First-principles data

monoanion [VOF(OH)₂(H₂O)]⁻ in water solution, distorted trigonal bipyramidal, doublet / B3LYP-D4/C-PCM with no outer waters / vanadium–fluorine bond length: 1.897 Å / d(V–O_oxo): 1.626 Å / bond length R(V–OH): 1.899 Å / distance between vanadium and the coordinated water oxygen: 2.149 Å